formula	system	theory	remark	shortest nonbonded Br···H distance between adsorbate Br and surface H [Å]	largest Δd(Br-Si) on adsorption [Å]
SiBr4 on H-terminated Si0.5Ge0.5(100)-(2×1), with one H per dimer atom	molecular adsorption, coverage 0.82 nm⁻²	r2SCAN+rVV10	one random arrangement of the alloy	3.06	0.005